[HSE06 on r2SCAN geometries] amorphous-phase InGaZnO₄, Zn atom (bonded to 4 O; 3.85 Å from the defect) at an O vacancy holding one H (charge -1; as H on metal; the missing O was bonded to 2 In and 2 Zn; nearest metals In at 2.0 Å, Zn at 2.0 Å, In at 2.5 Å, Zn at 2.8 Å and Ga at 3.6 Å) (remark: such values missed their lab check; a learned potential made the glass; it may ionize in a larger cell; metals trap two of the electrons, and in HSE06 such forms are almost never as stable as charge +1): ⁶⁷Zn quadrupolar coupling constant C_Q = 30.3 MHz